Calculated properties

Q: What does r2SCAN meta-GGA give for Ca2Ag2Ga [C2/m]?
A: The field gradient Vzz (Ga) is 5.33 ×10²¹ V/m², the field gradient's asymmetry (Ga) is 0.41, the quadrupole coupling size (Ga) is 22.0 MHz and the highest NQR line (Ga) is 11.3 MHz.